DFT results

## Na2SiAs2 (Ibam), (010) surface
r²SCAN+rVV10 results
ionisation potential from a semi-local functional: 3.72 eV
electron affinity at the semilocal level: 2.82 eV

## InLa₂Tl (P4/mmm), neutral In vacancy defect, In-rich
r2SCAN results
E_form: 1.76 eV

## AsBi₃Te₆ (R3m)
r²SCAN+rVV10 results
remark: no self-trapped carrier was found
electron self-trapping energy: 0.00 eV
self-trapping energy of a metal- or metalloid-centered electron polaron: 0.00 eV

## Mg8Hg4Zn4TeS15 (Cm), (010) surface
r2SCAN results
γ_surf: 0.64 J m⁻²

## FeO₈W₂Y (P1̄)
r²SCAN+U results
surface oxygen vacancy formation energy: 5.15 eV

## Cr₂Ir (Fd3̄m)
r2SCAN results
elongation of the equilibrium crystal shape: 1
flatness of the equilibrium crystal habit: 1
dominant facet family's share of the equilibrium crystal shape (ECS) area: 49 %
mean surface energy of the equilibrium morphology: 3.271 J m⁻²
energy of formation of a 5 nm nanocrystal: 0.350 eV atom⁻¹
ECS sphericity: 0.98

## RbS₃ScZn (Cmcm)
HSE06 results
calculated band gap: 3.17 eV

## CuCd2GaTe4 (I-42m)
the study of doping limits (r²SCAN+rVV10, against HSE06's band edges) results
depth of the n-type pinning level below the bottom of the conduction band: 0.51 eV
p-type Fermi-level pinning energy above the valence-band maximum: 0.19 eV

## AlLaLi (Pnma)
r2SCAN results
magnetization M: 0.00 μ_B/atom

## dicalcium germanate (Ca₂GeO₄) (I4₁/acd)
r2SCAN results
ρ_calc: 4.42 g/cm^3
E_coh per atom: 5.48 eV atom⁻¹
lab value: Ca2GeO4 (γ, olivine type, Pnma): density 3.53 g/cm³

## LiCrTiO4 (P4322)
r2SCAN results
V/N: 10.2 A^3/atom

## As₈Fe₃Pd (P2/m)
r2SCAN results
bulk modulus B0: 114 GPa

## (010) HNb₂ surface (C222)
r²SCAN+rVV10 results
γ_surf: 2.60 J m⁻²

## dithorium trisulfide (Th₂S₃) (Pnma)
r2SCAN results
remark: the magnetic order is undecided
magnetization M: 0.06 μ_B/atom

## SSe₂Zn₃ (Cc)
HSE06 results
calculated band gap: 2.74 eV

## AgInCr4S8 (F-43m)
r²SCAN, with faces that a learned potential relaxed and DFT didn't results
E_f (5 nm NP, from slabs relaxed by MLIP, not DFT): -0.822 eV atom⁻¹

## MnGa14AlO24 (P1)
HSE06 results
calculated band gap: 2.96 eV

## LuGaN2 (Pna21), (010) surface
r2SCAN results
γ_surf: 1.53 J m⁻²

## lithium zinc orthogermanate (Li₂ZnGeO₄) (Pc)
r2SCAN results
bulk modulus B0: 91 GPa

## Ba2MnZn2As2O2 (I4/mmm), (105) surface
r2SCAN results
γ_surf: 0.67 J m⁻²

## LiRh₂Zn₃ (Cmmm)
r²SCAN+rVV10 results
V/N: 13.2 A^3/atom

## β-ZnP2 (P21/c), Ge on P's site
the study of a defect (r²SCAN, against HSE06's band edges) results
mid-gap defect formation energy in the most favourable chemical-potential limit: 0.90 eV

## Ba₇MgO₈₈Ta₃₂ (P312)
HSE06 results
calculated Eg^SOC: 4.83 eV

## ordered MgSiAs₁.₅P₀.₅ (C2)
r²SCAN+rVV10 results
bulk modulus B0: 70 GPa

## (201) La₂MgSi₂ surface (P4/mbm)
r2SCAN results
work function: 3.27 eV

## In₃₆NiSe₁₈Te₁₇ (P3m1)
r²SCAN+rVV10 results
shear elastic modulus: 14 GPa
Young's modulus: 35 GPa

## N₂SrZn₂ (P3̄m1)
r2SCAN results
ρ_calc: 6.09 g/cm^3
E_compound − E_competing phases: -2 meV per atom
E_coh per atom: 3.28 eV atom⁻¹

## α-tin(II) oxide
r²SCAN+rVV10 results
layer exfoliation energy: 30.7 meV/Å²

## (001) CuIn₃P₂Te₂ surface (P4̄m2)
r²SCAN+rVV10 results
γ_surf: 0.42 J m⁻²

## Bi₄CdGa₄S (R3m)
r²SCAN+rVV10 results
bulk modulus B0: 47 GPa

## calcium amidoborane (CaB₂N₂H₁₀) (C2)
r²SCAN+rVV10 results
bulk modulus B0: 22 GPa

## Bi₈Ca₈Se₃₂TiY₇ (C2/m)
HSEsol results
V/N: 28.0 A^3/atom